intermetallic Ni7Pd in P4/mmm was studied in PBE, where its magnetisation μ0M in PBE equals 0.65 T. intermetallic ScCoGa5 in P4/mmm was studied in r2SCAN, where its shear modulus equals 59.8 GPa and its Young's modulus equals 151 GPa. LaB3O6 in C2/c was studied in HSE06, where its energy of formation equals -2.89 eV/atom. Cs2MnCl4 (cesium manganese chloride) in I4/mmm was studied in r2SCAN+U, where its volume equals 32.3 Å³/atom. Within r2SCAN, intermetallic MgPd5Bi in P4/mmm is found to have an energy of formation of -0.39 eV/atom. Within r2SCAN+U+rVV10, tetragonal MoO2 is found to have a largest atomic moment of 1.23 μB, a magnetisation of 0.68 T, a size of the spin polarisation at Fermi level of 100 % and a lead of parallel spins over the best other order of 88 meV per magnetic atom. SrHfF6 (strontium hafnium fluoride) in Fm-3m was studied in r2SCAN, where its density equals 3.66 g/cm³, its energy above competing phases equals 51 meV/atom and its cohesive energy equals 5.81 eV/atom. Within r2SCAN+U, CoLiSbO4 in Imma is found to have a net moment of 0.00 μB/atom. Within r2SCAN, U5Co9B4 (uranium cobalt boride) in P6/mmm is found to have a density of 12.75 g/cm³, a cohesive energy of 5.45 eV/atom and a states at Fermi level of 0.718 per eV per atom. Pd3Li2As2O12 in P2/m was studied in r2SCAN, where its energy of formation equals -1.07 eV/atom. Within r2SCAN+D3, La2GaI2 in R-3m is found to have a net moment of 0.00 μB/atom. Within r2SCAN, ScMnSi (scandium manganese silicide) in P-62m is found to have a volume of 16.5 Å³/atom.